Calculated properties

an O vacancy with added H near the interface of amorphous Al2O3 on amorphous InGaZnO4, 2.0 Å into the amorphous Al2O3 from interface 2 | HSE06 (remark: one site in one model; not checked against measurements) | energy required to remove the H atom to a free neutral atom at fixed defect charge +1 4.15 eV
N substituting for O together with added H near the amorphous SiO2/amorphous InGaZnO4 interface (structural model 2), 1.5 Å into the a-InGaZnO4 from interface 1 | r2SCAN (remark: one site in one model; an unsure charge correction; the passivant doesn't stay bonded at the defect; a nearby site is lower; a lower state of another sort isn't counted; includes a wider rearrangement of the stack; its depth differs with its charge; not checked against measurements) | binding energy E_b referenced to an isolated H atom, positive for a bound state, for the Fermi level at the valence band maximum of amorphous InGaZnO4 5.42 eV
indium vacancy after H addition in the near-interface region of Al2O3 (amorphous) on In2O3(001) (bixbyite), in bixbyite In2O3, 3.7 Å from interface 1 | HISS (remark: one site in one model; not checked against measurements) | energy required to remove the H atom to a free neutral atom at fixed defect charge +1 5.46 eV | energy required to remove the H atom to a free neutral atom at fixed defect charge 0 4.55 eV | energy required to remove the H atom to a free neutral atom at fixed defect charge -1 5.71 eV | energy required to remove the H atom to a free neutral atom at fixed defect charge -2 5.73 eV | E_b(H) (isolated-atom reference, E_F = E_V of bixbyite In2O3, positive if bound) 6.62 eV | energy gain on capture of a neutral H atom from vacuum (Fermi level at the gap centre of In2O3 in the bixbyite structure, positive if exothermic) 5.11 eV
O dangling bond (backed by one Ge) with added H near the interface of GeO2 on Ge(001) (model 2), 4.3 Å into the a-GeO2 from interface 2 | HSE06 (remark: one site in one model; a lower structure may be missing; includes a wider rearrangement of the stack; not checked against measurements) | energy required to remove the H atom to a free neutral atom at fixed defect charge 0 5.40 eV | hydrogen binding energy referenced to the free atom for a Fermi level at the germanium valence band edge (positive when bound) 4.37 eV | energy gained on binding a free hydrogen atom when the Fermi level lies at germanium mid-gap 4.04 eV | H detachment energy to a free atom (electron chemical potential at the Ge conduction band bottom, positive if bound) 3.71 eV
aluminum substituting for gallium together with added hydrogen near the amorphous Al2O3/amorphous InGa3Zn2O8 interface, 0.3 Å into the a-InGa3Zn2O8 from interface 1 | HSE06 (remark: one site in one model; not checked against measurements) | binding energy E_b referenced to an isolated H atom, positive for a bound state, for the Fermi level at the valence band maximum of amorphous InGa3Zn2O8 5.60 eV | binding energy E_b referenced to an isolated H atom, positive for a bound state, for the Fermi level at the middle of the amorphous InGa3Zn2O8 band gap 4.17 eV | binding energy of H relative to a free H atom (positive if bound), Fermi level at the CBM of amorphous InGa3Zn2O8 2.74 eV
an In vacancy with added H near the interface of amorphous HfO2 on amorphous In3GaZn2O8, 3.2 Å into the amorphous In3GaZn2O8 from interface 1 | r2SCAN (remark: one site in one model; includes a wider rearrangement of the stack; not checked against measurements) | energy required to remove the H atom to a free neutral atom at fixed defect charge +1 4.25 eV | energy required to remove the H atom to a free neutral atom at fixed defect charge 0 4.71 eV | binding energy E_b referenced to an isolated H atom, positive for a bound state, for the Fermi level at the valence band maximum of amorphous In3GaZn2O8 4.51 eV
tin substituting for gallium together with added hydrogen near the amorphous HfO2/amorphous InGa3Zn2O8 interface, 2.6 Å into the a-InGa3Zn2O8 from interface 1 | HISS (remark: one site in one model; includes a wider rearrangement of the stack; not checked against measurements) | binding energy E_b referenced to an isolated H atom, positive for a bound state, for the Fermi level at the valence band maximum of amorphous InGa3Zn2O8 7.04 eV | binding energy E_b referenced to an isolated H atom, positive for a bound state, for the Fermi level at the middle of the amorphous InGa3Zn2O8 band gap 5.13 eV | binding energy of H relative to a free H atom (positive if bound), Fermi level at the CBM of amorphous InGa3Zn2O8 3.23 eV
nitrogen dangling bond (two silicon neighbors) with added hydrogen close to the interface between Si2N2O and (001) silicon, 4.6 Å into the a-Si2N2O from interface 1 | HSE06 (remark: one site in one model; a lower structure may be missing; not checked against measurements) | energy required to remove the H atom to a free neutral atom at fixed defect charge 0 4.65 eV | hydrogen binding energy referenced to the free atom for a Fermi level at the silicon valence band edge (positive when bound) 4.36 eV | energy gained on binding a free hydrogen atom when the Fermi level lies at silicon mid-gap 3.79 eV | H detachment energy to a free atom (electron chemical potential at the Si conduction band bottom, positive if bound) 3.23 eV
an O vacancy with added H near the interface of amorphous Al2O3 on amorphous In3GaZn2O8, 0.4 Å into the amorphous Al2O3 from interface 1 | HISS (remark: one site in one model; a lower structure may be missing; the passivant doesn't stay bonded at the defect; includes a wider rearrangement of the stack; its depth differs with its charge; not checked against measurements) | binding energy E_b referenced to an isolated H atom, positive for a bound state, for the Fermi level at the valence band maximum of amorphous In3GaZn2O8 5.61 eV | binding energy E_b referenced to an isolated H atom, positive for a bound state, for the Fermi level at the middle of the amorphous In3GaZn2O8 band gap 4.02 eV | binding energy of H relative to a free H atom (positive if bound), Fermi level at the CBM of amorphous In3GaZn2O8 2.43 eV
germanium substituting for indium together with added hydrogen near the amorphous HfO2/amorphous In2O3 interface, 3.1 Å into the a-In2O3 from interface 1 | HSE06 (remark: one site in one model; includes a wider rearrangement of the stack; not checked against measurements) | binding energy E_b referenced to an isolated H atom, positive for a bound state, for the Fermi level at the valence band maximum of amorphous In2O3 5.55 eV | binding energy E_b referenced to an isolated H atom, positive for a bound state, for the Fermi level at the middle of the amorphous In2O3 band gap 4.53 eV | binding energy of H relative to a free H atom (positive if bound), Fermi level at the CBM of amorphous In2O3 3.50 eV
C_Si + H near the 4H-SiC/SiO2 interface (polar faces), interface 1 (SiO2 on the silicon face, (0001), of 4H-SiC), 0.8 Å into the 4H-SiC | HSE06 (remark: one site in one model; includes a wider rearrangement of the stack; the passivant doesn't stay bonded at the defect; its depth differs with its charge; not checked against measurements) | energy required to remove the H atom to a free neutral atom at fixed defect charge +2 2.16 eV | energy released on capture of an isolated hydrogen atom from vacuum (E_F − E_V = 0 in 4H-SiC) 2.99 eV
Si dangling bond (backed by three O) with added H near the interface of nitrided SiO2 on Si(001), 5.9 Å into the a-SiO2 from interface 1 | r2SCAN (remark: one site in one model; a lower structure may be missing; the same calculation in HSE06 missed its lab check) | energy required to remove the H atom to a free neutral atom at fixed defect charge 0 4.11 eV | hydrogen binding energy referenced to the free atom for a Fermi level at the silicon valence band edge (positive when bound) 4.11 eV | energy gained on binding a free hydrogen atom when the Fermi level lies at silicon mid-gap 4.11 eV | H detachment energy to a free atom (electron chemical potential at the Si conduction band bottom, positive if bound) 4.11 eV
V_O + H near the interface of a-Al2O3 on a-InGaZn4O7, 6.4 Å into the a-InGaZn4O7 from interface 1 | HISS (remark: one site in one model; a lower structure may be missing; the passivant doesn't stay bonded at the defect; includes a wider rearrangement of the stack; not checked against measurements) | energy required to remove the H atom to a free neutral atom at fixed defect charge +2 3.00 eV | binding energy E_b referenced to an isolated H atom, positive for a bound state, for the Fermi level at the valence band maximum of amorphous InGaZn4O7 5.94 eV | binding energy E_b referenced to an isolated H atom, positive for a bound state, for the Fermi level at the middle of the amorphous InGaZn4O7 band gap 4.24 eV
nitrogen substituting for oxygen together with added hydrogen near the amorphous HfO2/amorphous InGaZn4O7 interface, 2.7 Å into the a-InGaZn4O7 from interface 1 | HSE06 (remark: one site in one model; includes a wider rearrangement of the stack; the passivant doesn't stay bonded at the defect; its depth differs with its charge; not checked against measurements) | energy required to remove the H atom to a free neutral atom at fixed defect charge +3 3.43 eV | energy required to remove the H atom to a free neutral atom at fixed defect charge +2 2.70 eV
an O vacancy with added H near the interface of HfO2/SiO2 on Si0.75Ge0.25(001) strained to Si, 0.1 Å into the amorphous SiO2 from interface 1, the upper (001) face of Si0.75Ge0.25 against SiO2 | HSE06 (remark: one site in one model; not checked against measurements) | energy required to remove the H atom to a free neutral atom at fixed defect charge 0 1.31 eV | energy required to remove the H atom to a free neutral atom at fixed defect charge -1 3.57 eV | H binding energy E_b (free-atom reference, E_F at the Si0.75Ge0.25 VBM, positive = bound) 1.96 eV | binding energy relative to an isolated H atom with the Fermi level at midgap of Si0.75Ge0.25 (positive = bound) 1.51 eV | E_bind(H) (isolated-atom reference, exothermic positive, E_F = E_CBM of Si0.75Ge0.25) 1.66 eV
an N dangling bond (backed by two Al and one Ga) with added H near the interface of SiO2 on the polar faces of Al0.25Ga0.75N, 1.0 Å into the Al0.25Ga0.75N from interface 2, the N face, (000-1), of Al0.25Ga0.75N against SiO2 | HSE06 (remark: one site in one model; a lower structure may be missing; not checked against measurements) | energy required to remove the H atom to a free neutral atom at fixed defect charge 0 4.82 eV | H binding energy E_b (free-atom reference, E_F at the Al0.25Ga0.75N VBM, positive = bound) 4.82 eV | binding energy relative to an isolated H atom with the Fermi level at midgap of Al0.25Ga0.75N (positive = bound) 4.75 eV | E_bind(H) (isolated-atom reference, exothermic positive, E_F = E_CBM of Al0.25Ga0.75N) 2.89 eV
Se vacancy with added H near the interface of amorphous HfO2 on monolayer WSe2, 1.6 Å from interface 1 in monolayer WSe2 | r²SCAN+rVV10 (remark: one site in one model; not checked against measurements) | energy required to remove the H atom to a free neutral atom at fixed defect charge 0 2.62 eV | energy required to remove the H atom to a free neutral atom at fixed defect charge -1 2.71 eV | energy required to remove the H atom to a free neutral atom at fixed defect charge -2 2.59 eV | binding energy (positive if bound) relative to a free H atom (Fermi level at mid-gap of monolayer WSe2) 2.62 eV | binding energy (positive if bound) relative to a free H atom (Fermi level at the CBM of monolayer WSe2) 2.71 eV